DFT results

Sr3Ca4 (I4/mmm), (101) surface, 9.0 Å film by PBEsol → specific surface energy 0.5 J/m2
Pd6SnTe2 (I4mm, No. 107), (1 0 0) slab, thickness t = 4.0 Å by HSE06 (remark: doubtful: it includes the strain energy of another functional's geometry) → specific surface energy 0.9 J/m2
Ba4SbTe2Br (I4/mmm, No. 139), (1 0 0) slab, thickness t = 13.8 Å by PBEsol → specific surface energy 0.3 J/m2
FeCo4Ni8 (C2/m, No. 12), (0 0 1) slab, thickness t = 10.1 Å by BEEF-vdW (remark: doubtful: it includes the strain energy of another functional's geometry) → specific surface energy 2.6 J/m2
LaScGa2 (Fm-3m, No. 225), (1 1 0) slab, thickness t = 5.0 Å by LDA (remark: doubtful: it includes the strain energy of another functional's geometry) → specific surface energy 1.1 J/m2
Ti3NiS6 (R-3, No. 148), (11-20) slab, thickness t = 5.8 Å by r²SCAN → specific surface energy 0.6 J/m2
ZrW4Mo5 (P4/mmm), (101) surface, 12.4 Å film by EAM (force field) → specific surface energy 2.7 J/m2
Rb2MnI6 (Fm-3m, No. 225), (1 1 1) slab, thickness t = 12.8 Å by PET-OMat-S (machine-learned potential) → specific surface energy 0.0 J/m2